Simulation summary

Task: estimate the r2SCAN meta-GGA result for Cu4Pt4Au (#44).
Answer: mean distance from Cu to its 12 nearest neighbours 2.699 Å

Q: What does DFT (PBEsol) give for Co3CuAl (#10)?
A: The mean distance from Cu to its 12 nearest neighbours is 2.518 Å and the mean distance from Co to its 12 nearest neighbours is 2.507 Å.

Task: estimate the r2SCAN meta-GGA result for Ti2Ta2Pt4Al5Cu3 (Fmm2).
Answer: mean distance from Cu to its 12 nearest neighbours 2.749 Å